First-principles data

formula  symmetry  functional  longest Hg bond length in the first coordination shell [Å]
Zn₂CdHgS₃Se  Amm2  HSE  2.571